Computed values

Compound  Space group  Case  Functional  Remark  Result
monoclinic CuIr7Ge8 (021) surface  No. 6  -  DFT-r2SCAN  on the first side of (021), next to Ir  EFS(H2 dissociation, adjacent fragments, r²SCAN) -0.34 eV
trigonal Ni4SiTe7  No. 156  -  DFT-r2SCAN  -  ΔHf -0.17 eV/atom
hexagonal Hf3KN4  No. 186  spin polarization neglected  DFT-r2SCAN  -  shear modulus 84.2 GPa; Young's modulus E 215 GPa
Zn15Ti16RuO48  R3  -  r²SCANh  -  ΔHf -2.66 eV/atom